According to non-spin-polarized r2SCAN+rVV10//rev-vdW-DF2, the reaction Mo(NH3)* → Mo* + NH3* on β-Mo2N(001) (remark: the same calculation in rev-vdW-DF2 missed its lab check; these minima needn't be the lowest) has a forward barrier from the local minimum just before the transition state of 0.748 eV and a reverse barrier from the local minimum just after the transition state of 0.147 eV.

At the non-spin-polarized r2SCAN+rVV10//rev-vdW-DF2 in VASP level, CH2CHCHCH2O* → CH2CHCHCHO* + H* on Rh(111) (remark: the same calculation in rev-vdW-DF2 missed its lab check; these minima needn't be the lowest) shows a forward barrier from the local minimum just before the transition state of 0.137 eV and a reverse barrier from the local minimum just after the transition state of 0.847 eV.

At the non-spin-polarized r2SCAN+rVV10//rev-vdW-DF2 in VASP level, the reaction cyclo[CH(SiCl2)CHCHCHCH]* → cyclo[CH(SiCl)CHCHCHCH]* + Cl* on CsCl-type RuSi(110) (remark: the same calculation in rev-vdW-DF2 missed its lab check; these minima needn't be the lowest) shows a forward barrier from the local minimum just before the transition state of 0.718 eV and a reverse barrier from the local minimum just after the transition state of 0.143 eV.

According to non-spin-polarized r2SCAN+rVV10//rev-vdW-DF2, the reaction AlH2(N(CH3)3)* → AlH(N(CH3)3)* + H* on Al3Ta(110) (remark: the same calculation in rev-vdW-DF2 missed its lab check; these minima needn't be the lowest) has a forward barrier from the local minimum just before the transition state of 0.505 eV and a reverse barrier from the local minimum just after the transition state of 0.020 eV.

According to non-spin-polarized r2SCAN+rVV10//rev-vdW-DF2, cyclo[CH(O)CHCHCHCHCH]* + O* → cyclo[CCHCH(O)CHCHCH]* + OH* on Ir(111) (remark: the same calculation in rev-vdW-DF2 missed its lab check; these minima needn't be the lowest) has a forward barrier from the local minimum just before the transition state of 1.747 eV and a reverse barrier from the local minimum just after the transition state of 0.885 eV.

At the non-spin-polarized r2SCAN+rVV10//rev-vdW-DF2 level, Ru(C2H5)* → Ru* + C2H5* on the Ru(0001) surface (remark: the same calculation in rev-vdW-DF2 missed its lab check; these minima needn't be the lowest) shows a forward barrier from the local minimum just before the transition state of 0.325 eV and a reverse barrier from the local minimum just after the transition state of 0.080 eV.

At the non-spin-polarized r2SCAN+rVV10//rev-vdW-DF2 level, splitting of CHOH* into COH* and H* on the IrAl(110) facet (remark: the same calculation in rev-vdW-DF2 missed its lab check; these minima needn't be the lowest) shows a forward barrier from the local minimum just before the transition state of 0.940 eV and a reverse barrier from the local minimum just after the transition state of 0.943 eV.

According to non-spin-polarized r2SCAN+rVV10//rev-vdW-DF2, CH3CH(a) → CH3(a) + CH(a) at the HfSi(210) surface (remark: the same calculation in rev-vdW-DF2 missed its lab check; these minima needn't be the lowest) has a forward barrier from the local minimum just before the transition state of 1.640 eV and a reverse barrier from the local minimum just after the transition state of 0.549 eV.

At the non-spin-polarized r2SCAN+rVV10//rev-vdW-DF2 level, splitting of C2H5* into C2H4* and H* on the CoAl(110) facet (remark: the same calculation in rev-vdW-DF2 missed its lab check; these minima needn't be the lowest) shows a forward barrier from the local minimum just before the transition state of 0.055 eV and a reverse barrier from the local minimum just after the transition state of 0.666 eV.

According to non-spin-polarized r2SCAN+rVV10//rev-vdW-DF2 in VASP, splitting of CH3CHC* into CH2CHC* and H* on the TiSi(210) facet (remark: the same calculation in rev-vdW-DF2 missed its lab check; these minima needn't be the lowest) has a forward barrier from the local minimum just before the transition state of 0.425 eV and a reverse barrier from the local minimum just after the transition state of 0.020 eV.

At the non-spin-polarized r2SCAN+rVV10//rev-vdW-DF2 level, the reaction MoOCl4* + Si* → MoOCl3* + SiCl* on Mo5Si3(110) (remark: the same calculation in rev-vdW-DF2 missed its lab check; these minima needn't be the lowest) shows a forward barrier from the local minimum just before the transition state of 0.236 eV and a reverse barrier from the local minimum just after the transition state of 0.436 eV.

According to non-spin-polarized r2SCAN+rVV10//rev-vdW-DF2, the reaction CH3I* → CH3* + I* on C49-TiSi2(021) (remark: the same calculation in rev-vdW-DF2 missed its lab check; these minima needn't be the lowest) has a forward barrier from the local minimum just before the transition state of 0.627 eV and a reverse barrier from the local minimum just after the transition state of 2.460 eV.

At the non-spin-polarized r2SCAN+rVV10//rev-vdW-DF2 level, MoO2(CH3)Cl* dissociation into MoO2Cl* and CH3* on Mo(110) (remark: the same calculation in rev-vdW-DF2 missed its lab check; these minima needn't be the lowest) shows a forward barrier from the local minimum just before the transition state of 0.286 eV and a reverse barrier from the local minimum just after the transition state of 0.019 eV.

According to non-spin-polarized r2SCAN+rVV10//rev-vdW-DF2, splitting of CH3* into CH2* and H* on the Al3Sc(111) facet (remark: the same calculation in rev-vdW-DF2 missed its lab check; these minima needn't be the lowest) has a forward barrier from the local minimum just before the transition state of 1.016 eV and a reverse barrier from the local minimum just after the transition state of 1.323 eV.

According to non-spin-polarized r2SCAN+rVV10//rev-vdW-DF2 in VASP, the reaction dmap* → CH3N(CH2)CH2CH(CH3)O* + H* on δ-Ni2Si(100) (dmap: 1-dimethylamino-2-propoxide) (remark: the same calculation in rev-vdW-DF2 missed its lab check; these minima needn't be the lowest) has a forward barrier from the local minimum just before the transition state of 1.084 eV and a reverse barrier from the local minimum just after the transition state of 0.274 eV.

According to non-spin-polarized r2SCAN+rVV10//rev-vdW-DF2, the reaction Al(Me-amd)I* → Al(Me-amd)* + I* on NiAl(110) (Me-amd: N,N'-dimethylacetamidinate) (remark: the same calculation in rev-vdW-DF2 missed its lab check; these minima needn't be the lowest) has a forward barrier from the local minimum just before the transition state of 0.094 eV and a reverse barrier from the local minimum just after the transition state of 0.122 eV.

At the non-spin-polarized r2SCAN+rVV10//rev-vdW-DF2 level, splitting of SiF3I* into SiF3* and I* on the CoSi(100) facet (remark: the same calculation in rev-vdW-DF2 missed its lab check; these minima needn't be the lowest) shows a forward barrier from the local minimum just before the transition state of 0.225 eV and a reverse barrier from the local minimum just after the transition state of 0.915 eV.

According to non-spin-polarized r2SCAN+rVV10//rev-vdW-DF2, the reaction Al(Me-amd)(CH3)* → Al(Me-amd)* + CH3* on θ-CuAl2(001) (Me-amd: N,N'-dimethylacetamidinate) (remark: the same calculation in rev-vdW-DF2 missed its lab check; these minima needn't be the lowest) has a forward barrier from the local minimum just before the transition state of 0.513 eV and a reverse barrier from the local minimum just after the transition state of 0.068 eV.

According to non-spin-polarized r2SCAN+rVV10//rev-vdW-DF2, the reaction Al(CH3CH(CH3)O)(N(CH3)2)* → Al(CH3CH(CH3)O)* + N(CH3)2* on Al3Ti(110) (remark: the same calculation in rev-vdW-DF2 missed its lab check; these minima needn't be the lowest) has a forward barrier from the local minimum just before the transition state of 1.115 eV and a reverse barrier from the local minimum just after the transition state of 0.604 eV.

According to non-spin-polarized r2SCAN+rVV10//rev-vdW-DF2, the reaction cyclo[CH(SiH2)CHCHCHCH]* → (Cp)* + SiH2* on NiSi2(111) (remark: the same calculation in rev-vdW-DF2 missed its lab check; these minima needn't be the lowest) has a forward barrier from the local minimum just before the transition state of 0.520 eV and a reverse barrier from the local minimum just after the transition state of 0.840 eV.

According to non-spin-polarized r2SCAN+rVV10//rev-vdW-DF2, Ni(CO)3(a) → Ni(CO)2(a) + CO(a) at the NiSi(111) surface (remark: the same calculation in rev-vdW-DF2 missed its lab check; these minima needn't be the lowest) has a forward barrier from the local minimum just before the transition state of -0.002 eV and a reverse barrier from the local minimum just after the transition state of 0.234 eV.

At the non-spin-polarized r2SCAN+rVV10//rev-vdW-DF2 in VASP level, the reaction MoCl2* → MoCl* + Cl* on Mo3Si(110) (remark: the same calculation in rev-vdW-DF2 missed its lab check; these minima needn't be the lowest) shows a forward barrier from the local minimum just before the transition state of 0.084 eV and a reverse barrier from the local minimum just after the transition state of 0.163 eV.

At the non-spin-polarized r2SCAN+rVV10//rev-vdW-DF2 level, splitting of SiClF* into SiCl* and F* on the CoSi2(111) facet (remark: the same calculation in rev-vdW-DF2 missed its lab check; these minima needn't be the lowest) shows a forward barrier from the local minimum just before the transition state of 1.011 eV and a reverse barrier from the local minimum just after the transition state of 0.228 eV.

According to non-spin-polarized r2SCAN+rVV10//rev-vdW-DF2, splitting of TiH(NH2)F* into Ti(NH2)F* and H* on the TiN(100) facet (remark: the same calculation in rev-vdW-DF2 missed its lab check; these minima needn't be the lowest) has a forward barrier from the local minimum just before the transition state of 1.147 eV and a reverse barrier from the local minimum just after the transition state of 0.429 eV.